Computed values

Task: estimate the PBEsol result for ZnGa2Te4 [I-42m].
Answer: formation energy -0.32 eV per atom